Within rMS-RPBEl, Re substituting for Pb in beta-PbO in Pbcm (1 in 16) is found to have a net spin magnetisation per cell of 0.948 μB and a maximum atom-resolved spin moment of 0.138 μB.